First-principles data

Ta3Nb3PdPt [R3]
functional: mBEEF
D(E) averaged from about 0.4 eV below to about 0.4 eV above EF: 0.994 states/eV per atom

CaScPt2Ga2 [P-3m1], (11-20) surface, 6.6 Å film
functional: r²SCAN
mean distance to the closest neighbouring atom: 2.636 angstrom
z_max − z_min of the slab's atomic positions: 4.868 angstrom
smallest interatomic separation: 2.505 angstrom